DFT results

compound  case  method  remark  result
bare Ru(0001) surface  band of the Mo-O stretch of O bonded to Mo and Ru (one mode per cell) at the reacting site after the step MoOCl4 → MoOCl3* + Cl*, cell area 1.0 nm²  r²SCAN+rVV10  the product may have lower forms  bond length averaged over the stretching bonds 1.775 Å; Cartesian interatomic force constant along the bond 27.2 eV/Å²
bare α-quartz SiO2(0001), closed by siloxane bridges  band of the symmetric C-H stretch of CH3 bonded to N (the lower in wavenumber of 2 such; 2 modes per cell) at the reacting site after the step Hf(NEtMe)4 → Hf(NEtMe)3* + NEtMe*, 1.4 nm² cell  r²SCAN+rVV10  the product may have lower forms  bond length averaged over the stretching bonds 1.101 Å; Cartesian interatomic force constant along the bond 27.4 eV/Å²
H-passivated Si(100)-2×1 surface made up of H–Si–Si–H dimers  band of the O-C stretch of CH3 bonded to O (mixed with the skeletal bend at Si bonded to C, two O and Si; 3 modes per cell) at the reacting site after the step Si-H* + Si(nPr)(OMe)3 → Si-Si(nPr)(OMe)2* + MeOH, cell area 1.2 nm²  rev-vdW-DF2  the product may have lower forms  bond length averaged over the stretching bonds 1.428 Å
β-Si<sub>3</sub>N<sub>4</sub>(0001) with 6.0 NH<sub>2</sub>/nm² and 6.0 NH/nm²  band of the N-H stretch of weakly hydrogen-bonded NH bonded to two Si (one mode per cell) at the reacting site before the step N-H* + Hf(NEtMe)4 → N-Hf(NEtMe)3* + HNEtMe, cell area 1.5 nm²  r²SCAN+rVV10  -  bond length averaged over the stretching bonds 1.021 Å; Cartesian interatomic force constant along the bond 38.2 eV/Å²; H···N H-bond distance 2.24 Å
hydroxylated α-Al<sub>2</sub>O<sub>3</sub>(0001) surface with 15.3 bridging OH groups per nm²  band of the O-H stretch of weakly hydrogen-bonded OH bonded to two Al (the lower in wavenumber of 2 such; one mode per cell) at the reacting site after the step O-H* + SiMe2(NMe2)2 → O-SiMe2(NMe2)* + HNMe2, cell area 1.4 nm²  PBEsol  the product may have lower forms  bond length averaged over the stretching bonds 0.969 Å